First-principles data

When the CdS₂ (0 0 1) surface [Pbca, orthorhombic] is calculated with r2SCAN+rVV10, the ionization energy is 5.28 eV.
We ran r2SCAN on the ferroelectric LN (01-12) surface and found that its surface energy is 0.89 J/m².
When Rb4Hf2B7N7F12 [P3] is calculated with PBE0, the band gap by PBE0 is 6.29 eV.
When Cd6Zn(SH)S6Cl [Pmn21] is calculated with HSE06, the calculated least direct gap is 2.40 eV and the calculated band gap with spin-orbit coupling is 2.39 eV.
When the (110) surface of Sn3Te [P4/mmm] is calculated with r2SCAN+rVV10, the surface energy is 0.44 J/m².
We ran HSE06+D3 on Mg₂SnGeAs₄ [I-42m, tetragonal] and found that its magnetic moment is 0.00 μB per atom.
We ran PBEsol on the (30-31) surface of Ti6InGa [P-6m2] and found that its surface energy is 2.00 J/m².
When Ni₃Cd₂Al₂ [I4/mmm, tetragonal] is calculated with r2SCAN, the magnetic moment is 0.00 μB per atom.
When BaLa4Au4 [Immm] is calculated with r2SCAN, the volume is 31.6 Å³ per atom.
We ran r2SCAN+rVV10 on KSr₂TiTa₃Ru₈Sn₄ [P4/mmm, tetragonal] and found that its shear modulus is 30 GPa and its Young's modulus is 77 GPa.
When CaY₂C [R-3m, rhombohedral] is calculated with r2SCAN, the largest atomic moment is 0.54 μB, the magnetisation is 0.00 T, the size of the spin polarisation at Fermi level is 0.00 % and the lead of parallel spins over the best other order is -30 meV per magnetic atom.
When the GeSiB₅ (0 2 1) surface [Cm, monoclinic] is calculated with r2SCAN (remark: may be polar), the surface energy is 2.51 J/m².
When the AgAu₂In₃O₆ (3 1 -1) surface [C2/m, monoclinic] is calculated with r2SCAN+rVV10, the ionization energy is 5.43 eV.
We ran HSE06 on a neutral vacant oxygen site in scandium pyrogermanate [Fd-3m, cubic] and found that its change of the net moment by a vacancy is 0.00 μB.
We ran r2SCAN on Y₃ThGe₃ [R3c, rhombohedral] and found that its formation energy is -0.92 eV per atom.
When Zr₂TeI₂ [R3m, rhombohedral] is calculated with rev-vdW-DF2, the volume is 28.0 Å³ per atom.
Measurements on Mn3GaN (cubic, Pm-3m) find an ordered moment of 2.34 μB (for Mn, 4.2 K). When manganese gallium nitride [Cmcm, orthorhombic] is calculated with r2SCAN, the largest atomic moment is 3.21 μB, the magnetisation is 0.55 T, the size of the spin polarisation at Fermi level is 21 % and the lead of parallel spins over the best other order is -87.1 meV per magnetic atom.
When the Pr₃Sm₂Ge₃ (1 1 2) surface [I4cm, tetragonal] is calculated with r2SCAN, the surface energy is 0.98 J/m².
We ran r2SCAN on ThNi₂Ir₃ [P6/mmm, hexagonal] and found that its root-mean-square Fermi velocity is 4.21 10⁵ m/s, its plasma frequency along a is 4.29 eV, its plasma frequency along b is 4.29 eV and its plasma frequency along c is 4.44 eV.
When ordered Ga₀.₅Al₀.₅P [Pmc2₁, orthorhombic] is calculated with r2SCAN, the volume is 20.4 Å³ per atom.
When Pd4In3Sb5 [P-43m] is calculated with r2SCAN, the volume is 23.0 Å³ per atom.
When copper(I) tetracyanoborate [P-43m, cubic] is calculated with HSE06, the calculated band gap is 4.84 eV.
Experimentally, SiC (6H, P63mc) has a Young's modulus of 470 GPa (single crystal, 298 K, indentation on basal plane; platelets with minor 4H, indentation elastic recovery). Experimentally, SiC (phase not stated) has a shear modulus of 179 GPa (298 K). When SiC [P42/mnm] is calculated with r2SCAN, the shear modulus is 160 GPa and the Young's modulus is 384 GPa.
When Rb4SrGd2ThO8 [C2/m] is calculated with r2SCAN+rVV10, the largest atomic moment is 6.87 μB, the magnetisation is 0.00 T and the lead of parallel spins over the best other order is -2 meV per magnetic atom.
We ran r2SCAN+rVV10 on Nb4C3Sb2 [R-3m] and found that its magnetic moment is 0.00 μB per atom.
We ran r2SCAN on Fe₃₅Ga₂Al₇Si₂₆ [R-3, rhombohedral] and found that its shear modulus is 161 GPa and its Young's modulus is 399 GPa.
When Mg₂Ge₃As₂Te [P-4m2, tetragonal] is calculated with HSE06, the calculated least direct gap is 0.28 eV.
When Na₂HgS₂ [Cmce, orthorhombic] is calculated with the study of doping limits (r2SCAN, against HSE06's band edges), the n-type doping limit below the conduction-band bottom is 0.13 eV.
We ran HSE06 on PbBi₂O₄ [P2₁, monoclinic] and found that its calculated least direct gap is 2.49 eV.
When slaked lime [P-3m1, trigonal] is calculated with r2SCAN+rVV10, the magnetic moment is 0.00 μB per atom.
When MgCr₂Pt₉ [P4/mmm, tetragonal] is calculated with r2SCAN, the shear modulus is 92 GPa and the Young's modulus is 243 GPa.
When Na₅Li(C₂O₄)₃ [P-1, triclinic] is calculated with HSE06, the calculated least direct gap is 4.98 eV.